DFT results

## silicon adatom on the silicon-terminated (112) face of WSi₂ (C11b), as-cleaved surface cell kept, top atoms shifted to the lowest minimum found
DFT-r2SCAN results
remark: not checked against measurements; this form of the face wouldn't be stable in equilibrium
Vineyard attempt frequency (across [11-1]): 12 THz
magnitude of the saddle's imaginary frequency (across [11-1]): 1.5 THz

## the Ni adatom on Ni/Si-terminated δ-Ni2Si(101), ideal cut, lowest-energy termination
DFT-r2SCAN results
remark: not checked against measurements; may include the magnetism of the slab's underside; uses lower magnetic states in which it wasn't relaxed
Vineyard attempt frequency (along [010]): 2.9 THz
magnitude of the saddle's imaginary frequency (along [010]): 1.3 THz